Simulation summary

| compound | system | functional | remark | surface energy (mean of both faces, relative to the crystal and free H2O at 0 K) [J m-2] | adsorption energy per H$_2$O relative to the bare film (negative if favorable) [eV] |
|---|---|---|---|---|---|
| a free-standing (101) film of 8 cation layers cut from monoclinic (P21/c) HfO2 | with 3 H2O taken up on each face per 41 Å² cell | r²SCAN on r²SCAN+rVV10 geometries | the same calculation in r2SCAN+rVV10 missed its lab check | 0.0 | -1.595 |